Formula & Symmetry & Case & Theory & Absorption cross-section at the first C K-edge peak with a full core hole [Mb] \\
\hline
YCoC & #131 & element: C, hole: whole & r2SCAN, with a whole hole & 1.534 \\